First-principles data

a-SiO2 terminated by OH at an areal density of 4.1 nm⁻², band of the O-H stretch of weakly hydrogen-bonded OH bonded to Si (2 modes per cell) at the reacting site before the step O-H* + O-MoOCl3* → (O)2MoOCl2* + HCl (earlier: MoOCl4 binds at O-H and loses Cl as HCl), 1.5 nm² cell by r2SCAN+rVV10 (remark: not checked against measurements; one small patch, and a learned potential made the glass) → infrared intensity (per cell, field normal to the surface) 99 km/mol
(2×1) Si(001) with H termination everywhere else, band of the rock of AsH2 bonded to Ge (one mode per cell) at the reacting site after the step AsH3(g) → AsH2* + H* (at the two atoms of one dimer (bare Ge and bare Ge)), 2.4 nm² cell by GGA-PBEsol (remark: not checked against measurements; the product may have lower forms) → infrared intensity (per cell, field normal to the surface) 0.9 km/mol